{"formula": "bare (110)-oriented tantalum surface", "case": "ordered monolayer of the amine C6H7N (R-NH2 → RNH2*, R = phenyl), 2-molecule cell, 3.72 molecules/nm²", "xc": "rev-vdW-DF2", "remark": "this kind of calculation missed its lab check; a ring has leant over, and binds through its carbons", "monolayer thickness (top atom of the uncoated surface to top atom of the molecules, excluding H) [angstrom]": 4.4}
{"formula": "clean h-La2O3(0001) surface", "case": "ordered monolayer of the alcohol C8H18O (R-OH → RO* + H*, R = octyl, H* on a surface anion), 2-molecule cell, 3.74 molecules/nm²", "xc": "rev-vdW-DF2", "remark": "this kind of calculation missed its lab check; includes a rearrangement of the surface", "monolayer thickness (top atom of the uncoated surface to top atom of the molecules, excluding H) [angstrom]": 7.5}
{"formula": "bare tetragonal SrTiO3(001), TiO2-ended", "case": "ordered monolayer of the sulfonic acid C8H18O3S (R-SO3H → RSO3* + H*, R = octyl, H* on a surface anion), 3-molecule cell, 4.95 molecules/nm²", "xc": "rev-vdW-DF2", "remark": "this kind of calculation missed its lab check", "monolayer thickness (top atom of the uncoated surface to top atom of the molecules, excluding H) [angstrom]": 12.1}
{"formula": "bare Cu(100)", "case": "ordered monolayer of the phosphonic acid C11H26NO3P (R-PO(OH)2 → RPO3H* + ½ H2, R = 11-aminoundecyl), 4.51 molecules per nm², 2 per cell", "xc": "rev-vdW-DF2", "remark": "this kind of calculation missed its lab check", "monolayer thickness (top atom of the uncoated surface to top atom of the molecules, excluding H) [angstrom]": 15.0}
{"formula": "pristine GaN(10-10)", "case": "ordered monolayer of the phosphonic acid C4H11O3P (R-PO(OH)2 → RPO3H* + H*, R = butyl, H* on a surface anion), 2-molecule cell, 2.43 molecules/nm²", "xc": "rev-vdW-DF2", "remark": "this kind of calculation missed its lab check; protons moved, so the layer isn't quite the equation's product", "monolayer thickness (top atom of the uncoated surface to top atom of the molecules, excluding H) [angstrom]": 4.6}
{"formula": "bare Ir(111)", "case": "ordered monolayer of the phosphonic acid C6H7O3P (R-PO(OH)2 → RPO3* + H2, R = phenyl), 4.49 molecules per nm², 2 per cell", "xc": "rev-vdW-DF2", "remark": "this kind of calculation missed its lab check", "monolayer thickness (top atom of the uncoated surface to top atom of the molecules, excluding H) [angstrom]": 7.1}
{"formula": "uncoated θ-TaN(0001) whose outermost layer is Ta", "case": "ordered monolayer of the amine C6H7N (R-NH2 → RNH2*, R = phenyl), 2-molecule cell, 4.48 molecules/nm²", "xc": "rev-vdW-DF2", "remark": "this kind of calculation missed its lab check; a ring has leant over, and binds through its carbons", "monolayer thickness (top atom of the uncoated surface to top atom of the molecules, excluding H) [angstrom]": 4.5}
{"formula": "bare (0001)-oriented rhenium surface", "case": "ordered monolayer of the amine C10H6F17N (R-NH2 → RNH2*, R = 1H,1H,2H,2H-perfluorodecyl), 1-molecule cell, 3.81 molecules/nm²", "xc": "rev-vdW-DF2", "remark": "this kind of calculation missed its lab check", "monolayer thickness (top atom of the uncoated surface to top atom of the molecules, excluding H) [angstrom]": 15.2}
{"formula": "Si(111), with one OH on each top Si atom", "case": "ordered monolayer of the aminosilane C22H49NSi (O-H* + R-SiMe2(NMe2) → O-SiMe2R* + HNMe2, R = octadecyl), 3.13 molecules per nm², 2 per cell", "xc": "rev-vdW-DF2", "remark": "this kind of calculation missed its lab check", "monolayer thickness (top atom of the uncoated surface to top atom of the molecules, excluding H) [angstrom]": 15.2}
{"formula": "bare Pt(111)", "case": "ordered monolayer of the alkyne C12H5F17 (R-C≡CH → RCC* + ½ H2, R = 1H,1H,2H,2H-perfluorodecyl), 2.5 molecules per nm², 1 per cell", "xc": "rev-vdW-DF2", "remark": "this kind of calculation missed its lab check", "monolayer thickness (top atom of the uncoated surface to top atom of the molecules, excluding H) [angstrom]": 10.8}
{"formula": "pristine RuAl(110)", "case": "ordered monolayer of the amine C4H11N (R-NH2 → RNH2*, R = butyl), 1-molecule cell, 3.99 molecules/nm²", "xc": "rev-vdW-DF2", "remark": "this kind of calculation missed its lab check; r2SCAN+rVV10's magnetism here may be an artefact", "monolayer thickness (top atom of the uncoated surface to top atom of the molecules, excluding H) [angstrom]": 5.4}
{"formula": "bare (111)-oriented aluminum surface", "case": "ordered monolayer of the phosphonic acid C12H11O3P (R-PO(OH)2 → RPO3H* + ½ H2, R = biphenyl-4-yl), 1-molecule cell, 3.63 molecules/nm²", "xc": "rev-vdW-DF2", "remark": "this kind of calculation missed its lab check", "monolayer thickness (top atom of the uncoated surface to top atom of the molecules, excluding H) [angstrom]": 10.3}
{"formula": "pristine TiN(100)", "case": "ordered monolayer of the thiol C11H25NS (R-SH → RS* + ½ H2, R = 11-aminoundecyl), 1-molecule cell, 3.74 molecules/nm²", "xc": "rev-vdW-DF2", "remark": "this kind of calculation missed its lab check", "monolayer thickness (top atom of the uncoated surface to top atom of the molecules, excluding H) [angstrom]": 11.2}
{"formula": "bare Ni(111)", "case": "ordered monolayer of the phosphonic acid C6H7O3P (R-PO(OH)2 → RPO3* + H2, R = phenyl), 3.21 molecules per nm², 1 per cell", "xc": "rev-vdW-DF2", "remark": "this kind of calculation missed its lab check", "monolayer thickness (top atom of the uncoated surface to top atom of the molecules, excluding H) [angstrom]": 6.8}